First-principles data

- AgScTe2 (space group R3m): PET-OMAD-S+D3(BJ) (machine-learned potential) energy difference ΔE with respect to the P-3m1 phase 62.69 meV/atom